Calculated properties

crystal; case; functional; remark; XPS chemical shift ΔEb of the Zn 2p level relative to its mean in the defect-free film [eV]
InGaZnO₄ in a low-density amorphous state at 5.24 g/cm³; "Zn atom (neighbours O at 1.95, 1.96, 1.99 and 2.01 Å; nearest metal In at 2.89 Å; 2.93 Å from the defect) at interstitial H (charge +1; as a hydroxyl; nearest metals Ga at 2.4 Å, Zn at 2.5 Å, In at 2.9 Å, Zn at 2.9 Å and Zn at 3.0 Å)"; LAK ΔSCF on r2SCAN geometries; "not checked against measurements; a learned potential made the glass; includes a lasting rearrangement of the glass; without the cell's charged background, about 0.2 eV higher per unit of positive charge"; 0.28